{"compound": "a-SiO2 with a surface OH coverage of 4.1 per nm²", "system": "reaction O-H* + MoOF4 → O-MoOF3* + HF at a full inhibitor layer of (dimethylamino)trimethylsilane (bound by SiMe3(NMe2) + H* → SiC3H9* + C2H7N; 2.8 per nm²), 1.45 nm² cell, gas at 10 Pa", "method": "transition-state theory on HSE06-D3(BJ)//r2SCAN+rVV10", "remark": "not checked against measurements; an unconfirmed saddle; one patch of a glass that a learned potential made; the slab has a lower form; with estimated vibrations", "log10(r_net / s⁻¹) per site at 250 °C, competing reactions neglected": -12.6, "log10(r_net / s⁻¹) per site at 400 °C, competing reactions neglected": -10.1, "log10(r_net / s⁻¹) per site at 550 °C, competing reactions neglected": -8.5}